Relaxed structures from a DFT study of these cases:
- B on C's site with added H near the interface of SiO2 on the polar faces of 4H-SiC
- B on C's site near the interface of SiO2 on the polar faces of 4H-SiC

They can include metastable forms and reference structures, such as a clean host or a free molecule. Learned potentials proposed many of the starting structures, and made any amorphous part.

A periodic cell (BC90H9O63Si120, charge -1, net moment 1 μB), relaxed in r2SCAN:
283
Lattice="11.0972 0 0 -0.4268 11.089 0 -0.8096 0.6209 25.9901" pbc="T T T"
C 4.056 4.64 0.492
C 4.926 1.638 0.632
C 3.165 7.63 0.615
C 10.844 0.114 0.749
C 7.954 1.044 0.722
C 1.878 2.385 0.742
C 0.966 5.305 0.715
C 6.153 6.867 0.686
C 8.271 9.03 0.691
C 2.311 10.564 0.742
C 10.006 3.055 0.769
C 7.027 3.894 0.762
C 9.177 6.07 0.802
C 0.176 8.292 0.789
C 5.298 9.819 0.769
Si 3.618 2.902 1.222
Si 2.748 5.858 1.161
Si 6.59 2.179 1.337
Si 5.733 5.134 1.285
Si 7.848 7.324 1.345
Si 4.872 8.089 1.324
Si 1.888 8.822 1.332
Si 7.027 10.324 1.263
Si 1.452 0.665 1.367
Si 0.598 3.582 1.371
Si 8.731 4.322 1.38
Si -0.232 6.589 1.426
Si 9.977 9.502 1.37
Si 4.028 11.046 1.351
Si 9.627 1.368 1.483
C 3.612 2.904 3.142
C 2.745 5.85 3.109
C 1.46 0.671 3.243
C 6.589 2.155 3.219
C 0.61 3.612 3.244
C 8.73 4.361 3.248
C 5.723 5.117 3.18
C 7.87 7.323 3.224
C 4.873 8.075 3.203
C 1.897 8.809 3.216
C 9.994 9.525 3.248
C 7.029 10.315 3.179
C 4.028 11.039 3.225
C 9.597 1.39 3.314
C -0.228 6.576 3.276
Si 3.177 1.183 3.843
Si 5.303 3.393 3.829
Si 2.33 4.133 3.805
Si 7.432 5.598 3.85
Si 4.443 6.345 3.818
Si 1.49 7.077 3.844
Si 6.585 8.575 3.834
Si 6.165 0.433 3.852
Si 0.204 1.899 3.913
Si 8.296 2.637 3.878
Si 10.439 4.848 3.884
Si 9.575 7.808 3.885
Si 3.6 9.307 3.854
Si 0.613 10.03 3.874
Si 8.72 10.756 3.894
C 6.164 0.422 5.739
C 3.175 1.179 5.735
C 8.299 2.639 5.75
C 5.305 3.389 5.719
C 2.329 4.138 5.704
C 7.437 5.6 5.739
C 4.449 6.348 5.72
C 1.486 7.079 5.737
C 6.584 8.57 5.73
C 3.6 9.3 5.739
C 0.195 1.901 5.785
C 10.436 4.855 5.759
C 9.579 7.812 5.764
C 0.616 10.034 5.766
C 8.719 10.761 5.771
Si 1.479 0.675 6.402
Si 9.572 1.401 6.392
Si 6.588 2.151 6.359
Si 3.597 2.907 6.357
Si 0.634 3.634 6.377
Si 8.723 4.364 6.372
Si 5.723 5.112 6.36
Si 2.756 5.848 6.377
Si -0.221 6.582 6.37
Si 7.858 7.332 6.367
Si 4.878 8.072 6.376
Si 1.903 8.802 6.388
Si 10.005 9.538 6.401
Si 7.008 10.284 6.399
Si 4.024 11.022 6.372
C 6.585 2.156 8.215
C 3.588 2.912 8.229
C 8.731 4.364 8.247
C 5.723 5.118 8.243
C -0.216 6.586 8.245
C 7.859 7.335 8.241
C 4.007 11.015 8.24
C 1.473 0.675 8.289
C 9.563 1.396 8.261
C 0.638 3.633 8.253
C 2.755 5.848 8.273
C 4.883 8.077 8.268
C 1.901 8.798 8.277
C 10.009 9.54 8.284
C 7.013 10.282 8.284
Si 6.991 3.861 8.842
Si 9.161 6.116 8.833
Si 7.834 0.924 8.936
Si 4.87 1.664 8.859
Si 1.913 2.407 8.918
Si 10.035 3.108 8.854
Si 4.029 4.608 8.912
Si 1.052 5.349 8.91
Si 6.157 6.837 8.895
Si 3.189 7.571 8.919
Si 0.196 8.303 8.905
Si 8.291 9.053 8.907
Si 5.303 9.822 8.94
Si 2.331 10.527 8.917
Si -0.669 11.276 8.913
H 5.758 0.831 10.074
C 10.059 3.098 10.718
C 7.019 3.86 10.697
C 9.171 6.121 10.684
C 1.905 2.41 10.828
C 4.04 4.616 10.823
C 1.055 5.341 10.822
C 6.173 6.812 10.795
C 3.192 7.56 10.828
C 0.191 8.286 10.796
C 8.3 9.044 10.805
C 5.316 9.734 10.849
C 2.315 10.49 10.811
C -0.647 11.27 10.807
C 7.93 0.92 10.852
B 4.944 1.59 10.866
Si 8.747 4.359 11.12
Si 1.493 0.67 11.414
Si 5.779 5.075 11.396
Si -0.252 6.559 11.404
Si 7.885 7.297 11.396
Si 1.892 8.785 11.428
Si 10.019 9.542 11.403
Si 9.616 1.421 11.464
Si 6.679 2.181 11.523
Si 3.603 2.904 11.512
Si 0.613 3.618 11.459
Si 2.769 5.837 11.459
Si 4.908 8.034 11.476
Si 7.021 10.281 11.453
Si 4.008 10.926 11.544
C 8.751 4.334 12.848
C 1.491 0.674 13.28
C 5.823 5.071 13.29
C -0.277 6.532 13.31
C 7.908 7.268 13.299
C 1.882 8.786 13.311
C 10.023 9.557 13.279
C 7.028 10.274 13.348
C 0.575 3.624 13.421
C 2.788 5.852 13.372
C 4.923 8.038 13.43
C 9.604 1.451 13.453
C 6.657 2.179 13.459
C 3.585 2.924 13.507
C 4.018 10.946 13.466
Si 7.647 5.435 13.816
Si 8.381 2.88 13.925
Si 10.21 4.794 13.868
Si 4.557 6.286 13.94
Si 1.428 7.064 13.911
Si 9.604 7.813 13.86
Si 0.627 10.042 13.897
Si 8.737 10.777 13.943
Si 6.176 0.418 13.987
Si 3.176 1.142 13.985
Si 0.24 1.872 14.005
Si 5.358 3.404 13.99
Si 6.665 8.52 13.977
Si 2.255 4.188 14.061
Si 3.558 9.197 14.064
C 8.75 4.421 15.175
H 1.268 7.132 15.36
O 9.545 7.945 15.496
O 6.061 0.403 15.611
O 2.964 1.028 15.623
O 5.517 3.621 15.631
O 4.771 6.152 15.58
O 6.992 8.558 15.618
O 0.677 10.21 15.55
O 8.741 10.518 15.582
O 0.436 1.66 15.676
O 1.973 4.49 15.683
O 3.317 8.909 15.683
Si 8.49 9.006 16.141
Si 1.538 0.544 16.235
H 8.737 4.474 16.261
Si 5.173 4.906 16.545
H 10.398 1.739 17.09
Si 2.386 5.119 17.119
Si 3.072 8.226 17.14
Si 6.216 0.739 17.162
O 2.427 6.735 17.151
O 7.442 1.779 17.328
O 3.868 4.555 17.439
O 6.259 5.284 17.682
O 8.751 8.958 17.715
O 4.882 1.453 17.764
O 4.536 8.164 17.816
O 1.225 11.502 17.841
O 6.071 10.405 17.906
O 10.015 1.537 17.958
O 2.089 9.096 18.096
O 1.486 4.558 18.346
Si 8.602 2.152 18.385
O 8.713 3.774 18.528
O 8.944 6.481 18.711
Si 5.57 9.058 18.659
Si 8.386 7.988 18.948
Si 1.476 10.325 18.951
O 6.776 8.062 19.07
Si 4.554 2.208 19.162
O 2.99 2.586 19.308
Si 5.874 5.035 19.275
O 5.483 3.479 19.441
Si 8.695 5.075 19.492
Si 1.876 3.688 19.668
O 0.057 10.023 19.656
O 8.157 1.451 19.779
H 4.826 5.927 19.761
O 4.839 9.536 20.007
O 0.523 2.981 20.219
O 7.224 5.228 20.153
O 2.496 10.669 20.188
O 4.972 1.151 20.305
O 9.046 8.587 20.285
O 9.8 4.867 20.647
Si 4.05 10.756 20.686
Si 10.086 9.697 20.821
O 2.425 4.646 20.888
Si 8.659 1.168 21.28
Si -0.524 3.601 21.304
O 9.246 10.989 21.317
O 9.508 2.479 21.735
O 1.043 6.702 21.748
O -0.232 9.035 22.079
O 7.34 0.931 22.209
Si 1.642 5.253 22.178
O 4.51 10.664 22.239
O 0.4 4.224 22.505
Si 0.189 7.642 22.755
Si 5.614 11.527 23.071
O 9.956 6.803 23.193
O 2.524 5.524 23.507
O 5.214 1.583 23.823
O 1.138 7.917 24.042
O 8.827 4.465 24.086
O 4.096 3.707 24.209
O 9.762 2.038 24.309
O 5.075 5.996 24.298
O 3.93 8.187 24.257
O 6.67 8.256 24.264
O 2.377 10.118 24.319
O 8.702 10.382 24.32
O 6.156 10.663 24.31
O -0.007 11.244 24.318
O 2.617 1.585 24.351
Si 9.582 5.883 24.463
Si 3.674 5.184 24.604
Si 4.066 2.212 24.743
Si 5.316 7.519 24.812
Si 2.437 8.566 24.76
Si 7.312 9.676 24.832
Si 1.492 11.323 24.893
Si 9.627 11.631 24.879
Si 8.792 3.127 25.036
O 7.44 2.145 25.311
O -0.101 5.673 25.273
O 8.537 6.769 25.341
H 0.985 3.017 25.637
H 6.25 4.503 25.658
H -0.656 8.867 25.684
H 4.457 10.45 25.667

A periodic cell (BC90H9O63Si120, charge -2), relaxed in r2SCAN:
283
Lattice="11.0972 0 0 -0.4268 11.089 0 -0.8096 0.6209 25.9901" pbc="T T T"
C 4.061 4.637 0.489
C 4.929 1.635 0.625
C 3.171 7.625 0.613
C 10.844 0.105 0.736
C 7.959 1.038 0.711
C 1.882 2.381 0.733
C 0.972 5.299 0.717
C 6.161 6.866 0.674
C 8.28 9.019 0.677
C 2.314 10.557 0.733
C 10.013 3.05 0.766
C 7.034 3.89 0.752
C 9.183 6.064 0.802
C 0.183 8.284 0.786
C 5.303 9.814 0.757
Si 3.621 2.898 1.224
Si 2.754 5.853 1.168
Si 6.597 2.175 1.331
Si 5.742 5.134 1.278
Si 7.855 7.319 1.344
Si 4.88 8.086 1.324
Si 1.894 8.817 1.335
Si 7.036 10.315 1.251
Si 4.032 11.04 1.346
Si 1.451 0.659 1.356
Si 0.605 3.575 1.376
Si 8.736 4.315 1.383
Si -0.225 6.582 1.431
Si 9.983 9.495 1.367
Si 9.629 1.361 1.482
C 3.617 2.9 3.134
C 2.751 5.844 3.109
C 1.456 0.664 3.221
C 6.596 2.15 3.204
C 0.616 3.606 3.244
C 8.735 4.356 3.246
C 5.731 5.12 3.16
C 7.876 7.318 3.22
C 4.881 8.071 3.198
C 1.904 8.805 3.215
C 9.999 9.518 3.243
C 7.041 10.304 3.155
C 4.033 11.034 3.211
C 9.601 1.383 3.309
C -0.221 6.569 3.278
Si 6.178 0.421 3.835
Si 3.171 1.174 3.829
Si 5.312 3.396 3.816
Si 2.339 4.125 3.821
Si 7.436 5.592 3.849
Si 4.451 6.341 3.817
Si 6.592 8.572 3.831
Si 0.209 1.892 3.913
Si 8.297 2.63 3.887
Si 10.444 4.84 3.891
Si 1.499 7.072 3.85
Si 9.582 7.803 3.886
Si 3.608 9.307 3.863
Si 0.619 10.027 3.872
Si 8.724 10.749 3.89
C 6.203 0.387 5.691
C 3.139 1.16 5.691
C 8.288 2.627 5.747
C 5.324 3.419 5.679
C 2.35 4.12 5.709
C 7.444 5.596 5.738
C 4.456 6.348 5.719
C 1.496 7.075 5.741
C 6.594 8.561 5.729
C 3.613 9.315 5.737
C 0.195 1.896 5.784
C 10.443 4.847 5.764
C 9.585 7.807 5.765
C 0.621 10.028 5.765
C 8.729 10.752 5.77
Si 1.483 0.671 6.393
Si 9.567 1.404 6.383
Si 6.512 2.116 6.368
Si 3.67 2.836 6.372
Si 0.655 3.626 6.376
Si 8.721 4.346 6.369
Si 5.728 5.108 6.352
Si 2.765 5.83 6.375
Si -0.213 6.575 6.371
Si 7.864 7.324 6.365
Si 4.876 8.079 6.367
Si 1.923 8.808 6.384
Si 10.014 9.533 6.399
Si 7.015 10.279 6.387
Si 4.056 11.108 6.38
Si 4.887 1.65 8.241
C 6.672 2.146 8.242
C 8.731 4.364 8.249
C 5.725 5.1 8.248
C -0.213 6.583 8.248
C 7.863 7.332 8.243
C 1.493 0.675 8.295
C 9.589 1.39 8.259
C 3.553 2.947 8.257
C 0.638 3.631 8.259
C 2.758 5.851 8.279
C 4.891 8.055 8.267
C 1.903 8.799 8.278
C 10.013 9.538 8.285
C 7.013 10.284 8.291
C 4.021 10.938 8.268
Si 9.164 6.112 8.831
Si 7.883 0.927 8.933
Si 1.915 2.416 8.94
Si 10.035 3.111 8.852
Si 7 3.849 8.855
Si 4.022 4.606 8.933
Si 1.056 5.346 8.91
Si 6.16 6.82 8.892
Si 3.187 7.572 8.915
Si 0.2 8.302 8.901
Si 8.294 9.051 8.909
Si 5.302 9.779 8.937
Si 2.344 10.52 8.93
Si -0.65 11.273 8.911
H 4.764 1.754 9.948
C 10.042 3.104 10.722
C 7.003 3.863 10.712
C 9.165 6.123 10.687
C 1.047 5.349 10.83
C 6.168 6.816 10.799
C 3.186 7.576 10.833
C 0.188 8.293 10.8
C 8.298 9.046 10.809
C 5.319 9.751 10.849
C 2.311 10.504 10.825
C -0.65 11.276 10.811
C 7.914 0.916 10.85
C 1.882 2.425 10.857
C 4.024 4.638 10.852
B 4.876 1.655 11.123
Si 8.732 4.362 11.125
Si 1.489 0.681 11.425
Si 5.767 5.079 11.408
Si -0.259 6.566 11.404
Si 7.88 7.3 11.395
Si 1.888 8.799 11.431
Si 10.016 9.547 11.403
Si 9.604 1.424 11.458
Si 6.661 2.177 11.526
Si 0.592 3.628 11.465
Si 2.759 5.857 11.467
Si 4.904 8.046 11.472
Si 7.017 10.284 11.452
Si 3.558 2.947 11.6
Si 4.01 10.942 11.551
C 8.742 4.341 12.857
C 1.487 0.682 13.297
C 5.814 5.077 13.307
C -0.285 6.542 13.315
C 7.9 7.275 13.303
C 1.875 8.796 13.319
C 10.017 9.564 13.283
C 0.561 3.636 13.436
C 2.773 5.865 13.389
C 4.915 8.046 13.433
C 7.022 10.279 13.352
C 9.596 1.457 13.454
C 6.661 2.183 13.488
C 4.014 10.943 13.492
C 3.557 2.953 13.581
Si 7.639 5.442 13.824
Si 8.374 2.887 13.936
Si 10.2 4.805 13.874
Si 4.545 6.294 13.945
Si 1.416 7.079 13.919
Si 9.595 7.82 13.861
Si 0.62 10.049 13.904
Si 8.73 10.785 13.944
Si 6.171 0.422 14
Si 3.171 1.148 14.005
Si 0.231 1.88 14.008
Si 5.353 3.411 14.012
Si 6.657 8.527 13.977
Si 2.232 4.208 14.094
Si 3.553 9.205 14.072
C 8.748 4.435 15.184
H 1.253 7.151 15.369
O 9.536 7.952 15.501
O 6.063 0.392 15.629
O 2.956 1.018 15.646
O 4.753 6.165 15.591
O 6.982 8.563 15.622
O 0.66 10.211 15.562
O 8.733 10.525 15.587
O 0.424 1.665 15.684
O 5.528 3.637 15.655
O 1.928 4.52 15.71
O 3.307 8.907 15.693
Si 8.48 9.012 16.14
Si 1.522 0.545 16.242
H 8.738 4.494 16.27
Si 5.161 4.923 16.555
H 10.393 1.753 17.084
Si 2.37 5.136 17.138
Si 3.067 8.236 17.15
Si 6.213 0.744 17.171
O 2.414 6.75 17.182
O 7.435 1.787 17.338
O 3.852 4.564 17.445
O 6.238 5.308 17.701
O 8.736 8.963 17.718
O 4.878 1.463 17.77
O 4.533 8.172 17.825
O 6.066 10.418 17.932
O 1.205 11.51 17.852
O 10.014 1.56 17.957
O 2.094 9.114 18.111
Si 8.599 2.162 18.389
O 1.477 4.572 18.371
O 8.699 3.784 18.541
O 8.932 6.49 18.723
Si 5.56 9.067 18.672
Si 8.375 7.999 18.954
Si 1.468 10.338 18.96
O 6.766 8.073 19.088
Si 4.548 2.216 19.167
O 2.983 2.591 19.314
Si 5.861 5.048 19.289
O 5.472 3.489 19.45
Si 8.684 5.085 19.504
Si 1.871 3.693 19.682
O 0.052 10.024 19.664
O 8.161 1.453 19.781
H 4.813 5.934 19.788
O 4.818 9.54 20.016
O 0.517 2.986 20.231
O 7.213 5.237 20.167
O 2.484 10.689 20.2
O 4.967 1.159 20.309
O 9.036 8.599 20.29
O 9.794 4.876 20.654
Si 4.04 10.767 20.696
Si 10.082 9.701 20.83
O 2.427 4.643 20.903
Si 8.658 1.173 21.285
Si -0.531 3.61 21.313
O 9.249 10.998 21.323
O 9.499 2.489 21.736
O 1.04 6.703 21.748
O -0.237 9.032 22.082
O 7.335 0.934 22.205
Si 1.641 5.257 22.189
O 4.505 10.674 22.245
O 0.396 4.231 22.512
Si 0.187 7.641 22.761
Si 5.615 11.531 23.078
O 9.956 6.799 23.194
O 2.522 5.532 23.513
O 5.221 1.591 23.825
O 1.14 7.915 24.042
O 8.838 4.458 24.08
O 4.08 3.705 24.196
O 3.931 8.18 24.248
O 6.67 8.252 24.244
O 2.621 1.574 24.338
O 9.772 2.034 24.3
O 5.076 5.992 24.288
O 2.377 10.11 24.309
O 8.704 10.378 24.301
O 6.162 10.657 24.303
O -0.004 11.237 24.307
Si 9.585 5.878 24.468
Si 3.675 5.182 24.608
Si 4.064 2.212 24.744
Si 5.32 7.515 24.806
Si 2.441 8.56 24.763
Si 7.318 9.667 24.824
Si 1.495 11.315 24.89
Si 9.63 11.624 24.872
Si 8.803 3.122 25.036
O 7.452 2.139 25.299
O -0.097 5.676 25.271
O 8.534 6.76 25.338
H 0.988 3.02 25.629
H 6.264 4.501 25.648
H -0.649 8.857 25.682
H 4.457 10.44 25.656

A periodic cell (BC90H9O63Si120), relaxed in r2SCAN:
283
Lattice="11.0972 0 0 -0.4268 11.089 0 -0.8096 0.6209 25.9901" pbc="T T T"
C 4.063 4.635 0.497
C 4.932 1.635 0.637
C 3.173 7.625 0.618
C 7.963 1.04 0.724
C 1.887 2.381 0.747
C 0.974 5.301 0.717
C 6.161 6.863 0.689
C 8.279 9.025 0.692
C 2.319 10.559 0.746
C 10.853 0.11 0.752
C 10.015 3.051 0.774
C 7.035 3.89 0.765
C 9.185 6.066 0.804
C 0.185 8.288 0.791
C 5.305 9.815 0.772
Si 3.627 2.899 1.223
Si 2.756 5.854 1.16
Si 6.598 2.175 1.334
Si 5.741 5.13 1.283
Si 7.856 7.32 1.343
Si 4.88 8.084 1.322
Si 1.897 8.818 1.331
Si 7.036 10.319 1.258
Si 4.035 11.042 1.35
Si 1.461 0.66 1.367
Si 0.607 3.578 1.371
Si 8.74 4.317 1.378
Si -0.223 6.585 1.425
Si 9.985 9.498 1.367
Si 9.636 1.363 1.482
C 2.752 5.845 3.115
C 1.471 0.668 3.248
C 6.598 2.151 3.222
C 3.621 2.899 3.151
C 0.62 3.609 3.25
C 5.731 5.112 3.184
C 7.878 7.319 3.226
C 4.881 8.071 3.206
C 1.906 8.805 3.22
C 10.003 9.52 3.25
C 7.038 10.31 3.18
C 4.037 11.035 3.229
C 9.607 1.386 3.317
C 8.738 4.358 3.25
C -0.219 6.572 3.279
Si 6.175 0.427 3.846
Si 3.186 1.178 3.843
Si 5.313 3.388 3.828
Si 2.341 4.128 3.807
Si 7.44 5.594 3.846
Si 4.451 6.341 3.815
Si 1.498 7.073 3.842
Si 6.594 8.57 3.828
Si 0.214 1.895 3.91
Si 8.306 2.633 3.873
Si 10.448 4.844 3.882
Si 9.584 7.804 3.881
Si 3.608 9.303 3.851
Si 0.622 10.026 3.871
Si 8.729 10.75 3.889
C 6.175 0.417 5.738
C 3.187 1.174 5.746
C 5.317 3.382 5.729
C 2.341 4.132 5.717
C 7.444 5.596 5.739
C 4.455 6.343 5.722
C 1.494 7.075 5.74
C 6.592 8.565 5.73
C 3.608 9.299 5.744
C 0.207 1.897 5.787
C 8.31 2.634 5.751
C 10.446 4.851 5.761
C 9.586 7.808 5.765
C 0.625 10.031 5.769
C 8.727 10.755 5.772
Si 6.601 2.142 6.346
Si 1.488 0.67 6.4
Si 9.586 1.396 6.38
Si 3.61 2.903 6.362
Si 0.642 3.631 6.376
Si 8.732 4.363 6.366
Si 5.731 5.112 6.357
Si 2.763 5.847 6.377
Si -0.215 6.579 6.368
Si 7.866 7.328 6.361
Si 4.886 8.066 6.368
Si 1.909 8.798 6.384
Si 10.013 9.532 6.396
Si 7.017 10.278 6.39
Si 4.039 11.019 6.366
C 6.618 2.14 8.223
C 8.737 4.362 8.244
C 5.727 5.114 8.243
C -0.212 6.585 8.246
C 7.863 7.334 8.238
C 1.488 0.672 8.295
C 9.588 1.393 8.253
C 3.609 2.906 8.256
C 0.647 3.632 8.256
C 2.758 5.847 8.278
C 4.886 8.067 8.267
C 1.909 8.798 8.277
C 10.014 9.537 8.283
C 7.016 10.281 8.286
C 4.042 11.023 8.255
Si 4.914 1.69 8.817
Si 7.002 3.867 8.837
Si 9.164 6.117 8.831
Si 7.89 0.915 8.912
Si 1.913 2.408 8.93
Si 10.042 3.11 8.853
Si 4.03 4.618 8.925
Si 1.052 5.35 8.915
Si 6.164 6.832 8.893
Si 3.188 7.568 8.922
Si 0.198 8.301 8.906
Si 8.299 9.046 8.908
Si 5.308 9.789 8.926
Si 2.336 10.518 8.917
Si -0.656 11.267 8.913
H 4.182 0.944 10.232
C 10.039 3.098 10.715
C 6.987 3.845 10.689
C 9.157 6.118 10.681
C 7.914 0.905 10.823
C 1.875 2.421 10.84
C 4.018 4.642 10.835
C 1.042 5.346 10.827
C 6.165 6.818 10.792
C 3.184 7.574 10.831
C 0.184 8.288 10.798
C 8.296 9.04 10.804
C 5.313 9.76 10.841
C 2.319 10.499 10.825
C -0.656 11.27 10.806
B 4.845 1.663 10.906
Si 8.725 4.356 11.114
Si 1.478 0.676 11.425
Si 5.763 5.081 11.399
Si -0.267 6.559 11.41
Si 7.878 7.295 11.399
Si 1.88 8.787 11.436
Si 10.012 9.541 11.408
Si 9.603 1.421 11.459
Si 6.656 2.141 11.452
Si 0.583 3.627 11.467
Si 2.751 5.858 11.47
Si 4.9 8.04 11.477
Si 7.024 10.273 11.45
Si 3.542 2.957 11.557
Si 4.015 10.9 11.591
C 8.73 4.337 12.84
C 1.475 0.678 13.285
C 5.806 5.074 13.283
C -0.295 6.533 13.315
C 7.893 7.269 13.299
C 1.868 8.791 13.316
C 10.011 9.558 13.279
C 7.016 10.276 13.341
C 9.582 1.45 13.441
C 6.618 2.17 13.398
C 0.552 3.628 13.425
C 2.769 5.861 13.38
C 4.91 8.045 13.426
C 3.556 2.94 13.521
C 4.009 10.953 13.48
Si 7.626 5.435 13.815
Si 8.35 2.877 13.9
Si 10.184 4.793 13.87
Si 4.543 6.289 13.942
Si 1.407 7.071 13.922
Si 9.587 7.814 13.866
Si 0.612 10.045 13.906
Si 8.725 10.777 13.944
Si 6.171 0.423 13.991
Si 3.154 1.153 13.997
Si 0.219 1.875 14.009
Si 5.34 3.408 13.981
Si 6.654 8.522 13.98
Si 2.225 4.203 14.08
Si 3.543 9.193 14.077
C 8.711 4.407 15.166
H 1.246 7.145 15.37
O 9.529 7.949 15.498
O 6.07 0.434 15.607
O 2.947 1.03 15.629
O 5.522 3.617 15.614
O 4.773 6.149 15.573
O 6.98 8.566 15.615
O 0.662 10.213 15.554
O 8.728 10.522 15.579
O 0.42 1.661 15.673
O 1.943 4.499 15.691
O 3.308 8.911 15.687
Si 8.478 9.012 16.149
Si 1.519 0.546 16.247
H 8.69 4.449 16.252
Si 5.172 4.9 16.54
H 10.393 1.761 17.105
Si 2.379 5.122 17.129
O 2.428 6.737 17.146
Si 6.217 0.748 17.169
Si 3.067 8.23 17.152
O 7.44 1.788 17.335
O 3.86 4.542 17.416
O 6.255 5.279 17.674
O 8.745 8.965 17.718
O 4.877 1.456 17.763
O 4.535 8.169 17.814
O 1.214 11.505 17.848
O 6.069 10.405 17.891
O 10.011 1.537 17.966
O 2.083 9.103 18.097
Si 8.601 2.16 18.398
O 1.486 4.565 18.358
O 8.717 3.782 18.527
O 8.945 6.489 18.713
Si 5.569 9.063 18.659
Si 8.384 7.994 18.955
Si 1.47 10.329 18.961
O 6.772 8.066 19.067
Si 4.55 2.211 19.164
O 2.985 2.588 19.306
Si 5.873 5.038 19.271
O 5.479 3.483 19.434
Si 8.697 5.083 19.495
Si 1.874 3.689 19.679
H 4.821 5.932 19.747
O 0.051 10.024 19.66
O 8.153 1.457 19.787
O 4.838 9.546 20.002
O 7.222 5.234 20.148
O 0.519 2.986 20.225
O 2.494 10.674 20.191
O 4.97 1.157 20.307
O 9.038 8.597 20.291
O 9.798 4.874 20.652
Si 4.049 10.762 20.69
Si 10.082 9.702 20.829
O 2.429 4.644 20.897
Si 8.66 1.174 21.289
Si -0.527 3.608 21.311
O 9.249 10.998 21.325
O 9.504 2.488 21.743
O 1.051 6.706 21.752
O -0.232 9.037 22.083
O 7.342 0.933 22.217
Si 1.645 5.255 22.184
O 4.511 10.665 22.241
O 0.399 4.231 22.511
Si 0.193 7.644 22.756
Si 5.618 11.523 23.075
O 9.963 6.802 23.197
O 2.527 5.525 23.514
O 5.221 1.576 23.835
O 1.141 7.92 24.047
O 8.833 4.463 24.091
O 4.1 3.704 24.214
O 9.774 2.035 24.313
O 5.083 5.989 24.304
O 3.938 8.181 24.26
O 6.68 8.247 24.268
O 2.391 10.117 24.325
O 8.709 10.378 24.323
O 6.159 10.654 24.312
O 0.001 11.235 24.323
O 2.619 1.585 24.357
Si 9.591 5.88 24.464
Si 3.679 5.181 24.603
Si 4.07 2.209 24.745
Si 5.324 7.514 24.811
Si 2.444 8.562 24.759
Si 7.319 9.67 24.83
Si 1.5 11.318 24.894
Si 9.635 11.626 24.878
Si 8.802 3.124 25.036
O 7.451 2.14 25.315
O -0.092 5.666 25.277
O 8.55 6.768 25.345
H 0.996 3.014 25.642
H 6.257 4.5 25.66
H -0.646 8.862 25.686
H 4.463 10.446 25.67
